First-principles data

compound  symmetry  system  theory  remark  result
diamond cubic Si  -  point defect Re_i, overall spin moment 0 μB when the defect charge is +1, 1 μB when it is 0  HISS  -  ΔQ (+1/0) 0.42 amu^½ Å; largest single-atom relaxation between charge states +1 and 0 0.02 Å
monoclinic HfO2  P21/c  point defect Ti_i, overall spin moment 1 μB when the defect charge is -1, 0 μB when it is -2  r²SCAN  one charge would lose its carrier to a band  ΔQ (-1/-2) 2.27 amu^½ Å; largest single-atom relaxation between charge states -1 and -2 0.13 Å
β-Si3N4  -  point defect Fe_i, overall spin moment 3 μB when the defect charge is +1, 2 μB when it is 0  HISS  -  ΔQ (+1/0) 0.70 amu^½ Å; largest single-atom relaxation between charge states +1 and 0 0.04 Å
4H-SiC  -  point defect In_Si, Si(h) site, total magnetization 1 μ_B (q = 0) and 0 μ_B (q = -1)  DD-r2SCAN  -  ΔQ (0/-1) 0.74 amu^½ Å; largest single-atom relaxation between charge states 0 and -1 0.06 Å
α-quartz SiO2  P3221  point defect Na_i, overall spin moment 0 μB when the defect charge is +1, 1 μB when it is 0  HISS  one charge is never the lowest (negative U)  ΔQ (+1/0) 7.54 amu^½ Å; largest single-atom relaxation between charge states +1 and 0 0.79 Å